DFT-HSE06 predicts that orthorhombic Na<sub>2</sub>SrBr<sub>4</sub> in Imma has a computed band gap of 5.5 eV.
DFT-r2SCAN predicts that hexagonal Zr<sub>4</sub>SnSiC<sub>2</sub> in P-6m2 has an interband ε2 (0.5 eV) of 57, an interband ε2 (0.75 eV) of 26, an interband ε2 (1 eV) of 23, an interband ε2 (1.25 eV) of 22, an interband ε2 (1.5 eV) of 21 and an interband ε2 (2 eV) of 17.